DFT results

With HSE, we obtain for the Mg-S pair (Mg_Hf–S_O) in monoclinic HfO2 a magnetic moment (q = +2) of 0 Bohr magnetons, a magnetic moment (q = 0) of 0 Bohr magnetons and a magnetic moment (q = -2) of 0 Bohr magnetons.